DFT results

| formula | case | functional | remark | apparent barrier (transition state vs. separated reactants) [eV] | activation barrier from the adsorbed state [eV] | inhibitor-induced shift in transition-state energy (inhibited minus uninhibited surface, each at its best site) [eV] |
|---|---|---|---|---|---|---|
| a-HfO2 (6.7 OH/nm²) | reaction O-H* + HfCp(NMe2)3 → O-Hf(C5H5)(NMe2)2* + HNMe2 (HfCp(NMe2)3 = (cyclopentadienyl)tris(dimethylamido)hafnium) at a full inhibitor layer of trimethoxy(phenyl)silane (bound by SiPh(OMe)3 + H* → SiC8H11O2* + CH4O; 2.5 per nm²), less one molecule per cell,, lateral cell area: 1.19 nm² | r²SCAN+rVV10 | not checked against measurements; a surface atom is drawn up, over an unknown barrier; an unconfirmed saddle; one patch of a glass that a learned potential made; the reference layer relaxed to a lower form; the top may be a constrained point on the way into the layer | 0.29 | 1.39 | 2.03 |